{"formula": "Mg3Cd2HgS6", "sg": "P3m1", "xc": "HSE06 hybrid DFT", "lattice constant a [Å]": 4.104, "lattice constant c [Å]": 19.88, "density [g/cm³]": 3.954, "mean distance to the nearest neighbour [Å]": 2.485}